{"formula": "ordered Sc0.75Al0.25N", "sg": "R-3m, rhombohedral", "case": "point defect Hg(Al), on 1 of 4 sublattice sites", "xc": "DFT-r2SCAN", "unit-cell parameter a [angstrom]": 3.163, "lattice parameter c [angstrom]": 30.56, "doped-site bond distance d_avg, averaged over the 6 nearest neighbours [angstrom]": 2.308, "change in average atomic volume [%]": 3.491}
{"formula": "In3GaSe3S", "sg": "P3m1, trigonal", "xc": "PBE+D3(BJ)", "unit-cell parameter a [angstrom]": 3.915, "lattice parameter c [angstrom]": 16.52}